Simulation summary

PBEsol run on Sn₄Ga₂ZrHf (Cmme), 2/2 SL finished: average volume per atom = 21.0 Å³/atom
r2SCAN run on Ag₂Cs₃I (P4/mmm) finished: average volume per atom = 46.0 Å³/atom
PET-OMat-S (machine-learned potential) run on SnIn (P4/mmm), 3/3 SL (remark: doubtful: it relaxed to a cell whose proportions differ from the given one's by over 8%) finished: average volume per atom = 28.1 Å³/atom
r2SCAN run on MgCaRbCsSb₂ (Pm), 2/2 SL finished: mean bond length at the Rb site for 9-fold coordination = 3.964 angstrom, mean bond length at the Cs site for 9-fold coordination = 4.030 angstrom
MACE-MPA-0 (machine-learned potential) run on NbTaAs₄ (P2/c), 2/2 SL finished: modulus of rigidity (Hill average) = 81.22 GPa, E_Hill = 205.6 GPa, νH = 0.265, aggregate compressional wave velocity VP = 5.395 km s⁻¹, transverse sound velocity vt of the polycrystalline aggregate = 3.049 km s⁻¹, Debye temperature ΘD from the average sound velocity = 384.0 K
optB88-vdW run on Y₂La₂GePTe₂ (Cmm2), 2/2 SL finished: N(E) within ~0.4 eV of EF = 0.318 states/eV per atom
r2SCAN run on Ga2VPO8 (P-4), 1 + 1 superlattice (remark: doubtful) finished: conduction-band effective mass = 3.15 m0
HSE06 run on LiYbAg2SbP (P3m1), 1 + 1 superlattice finished: E_f = -0.53 eV per atom
SevenNet-l3i5 (machine-learned potential) run on HgCdOTe (P4̄), 2/2 SL (remark: doubtful: it relaxed to a cell whose proportions differ from the given one's by over 8%) finished: B0 = 59 GPa
HSE03 run on Ga₂PtNiZr₈ (P422) finished: N(E) within ~0.4 eV of EF = 0.998 states/eV per atom
PBEsol run on AlTiB₄ (P6/mmm), 1/1 SL finished: E_f = -0.53 eV per atom
PET-OMat-S (machine-learned potential) run on Hg₄Mg₂S₄TeSe (Cm) finished: E_f = -0.49 eV per atom
HSE06 run on Al₂SeS (Cmmm), 3/3 SL finished: E_f = -0.71 eV per atom
r2SCAN run on MgSiO₃ post-perovskite finished: conduction-band effective mass = 0.39 m0
PBEsol run on Pd₄Mn₂SiGe (Amm2), 1/1 SL finished: net spin moment = 1.02 μB per atom
rSCAN run on hexagonal VB₂ (remark: doubtful: it includes the strain energy of another functional's geometry) finished: E_f = -0.78 eV per atom; vs observed: formation enthalpy = -203.9 kJ/mol (hexagonal)
r2SCAN run on ZnGa2Se2S2 (Cmm2), 1 + 1 superlattice finished: average volume per atom = 22.3 Å³/atom
HSE06 run on AuAgTi₂ (P2/m), 4/4 SL finished: N(E) within ~0.4 eV of EF = 0.516 states/eV per atom, spin polarization P close to the Fermi level = -0.18 %, max. atomic spin moment ms = 1.331 μB
SCAN+rVV10 run on MgSr₃Se₄ (P4/mmm) finished: hole eff. mass (directional harmonic avg.) = 0.495 m0
MACE-MPA-0 (machine-learned potential) run on SnCdCuAgSe₄ (I4̄) finished: B0 = 44 GPa
r2SCAN run on WTiSi₂O₈ (Imm2), 1/1 SL finished: calculated Eg = 0.00 eV
LAK run on Cu₂PbO₃ (Pmmn) (remark: doubtful: it includes the strain energy of another functional's geometry) finished: E_f = -0.97 eV per atom
r2SCAN+D3(BJ) run on GaSe, freestanding sheet, bilayer, one layer rotated by 180°, Se directly above Se finished: electron affinity χ = 3.73 eV
SG4 run on MgAs2 (I4122) (remark: doubtful) finished: static relative permittivity = 17.0